1. ordered Sc0.5Al0.5N (P4/mmm, #123), (110) face, thickness t = 8.7 Å: DFT (PBE) IP 3.67 eV